Calculated properties

According to r²SCAN+rVV10, a surface Hf atom (bonded to 3 O and 3 F; 2.7 Å below the adsorbate-free surface's top heavy atom) beside intact adsorbed N2H4 on amorphous HfO2 with 6.7 F per nm² (coverage 0.84 per nm²) (remark: one small patch, and a learned potential made the glass; the surface is metastable, as it has a lower form; a bond of the surface opens) has a smallest bonded Hf–O distance of 1.92 Å, a max. Hf-O bond distance of 2.04 Å, a smallest bonded Hf–F distance of 2.14 Å and a max. Hf-F bond distance of 2.25 Å.